At the SevenNet-0 (machine-learned potential) level, ZnCdH2O2F2 (Pm, monoclinic) shows an energy of formation of -1.59 eV per atom.